Task: estimate the r2SCAN+rVV10 result for AgIn4 (space group P4/mcc, tetragonal).
Answer: crystal density 7.82 g/cc, decomposition energy ΔEd (compound minus competing phases) 30 meV per atom, cohesion energy 2.75 eV/atom and electronic density of states at the Fermi level N(EF) 0.41 per eV per atom

Task: estimate the PBEsol result for LiSc2Os (space group Fm-3m, cubic).
Answer: clean-limit coherence length 3950 nm, λep⟨(ħω)²⟩ 214 meV², clean-limit London penetration depth 53 nm and ω_log 17.5 meV